r²SCAN+D3(BJ)-ATM gives tetragonal scheelite bismuth vanadium tetraoxide (+1% equibiaxial strain in (001)) an energy relative to the unstrained cell of 1.800 meV/atom and a mean in-plane stress, positive in tension of 2.261 GPa. r2SCAN gives Cd5SSe3Te (R3m) (at p = 4 GPa) (remark: without LO-TO splitting) a highest zone-center phonon frequency of 298 cm-1. r²SCAN-L gives zirconium platinum germanide (ZrPtGe) (F-43m) a hole mass (harmonic mean over directions) of 0.375 m_e. r2SCAN gives Sr2NbO4 (I4/mmm) (at 20 GPa) a volume of 13 Å³/atom. SevenNet-0 (machine-learned potential) predicts that sodium actinium scandium selenide (Na2AcScSe4) (P2/m) has a bulk modulus of 36 GPa. MACE-MPA-0 (machine-learned potential) gives strontium platinum zinc nitride (Sr2PtZnN) (P4/mmm) a formation energy of -0.5 eV/atom. LDA predicts that Na2Al2S3Te (C2) has a calculated band gap of 3.0 eV. HSE06 predicts that potassium tin arsenide (KSnAs) (P3m1) (remark: without LO-TO splitting) has a highest zone-center phonon frequency of 219 cm-1.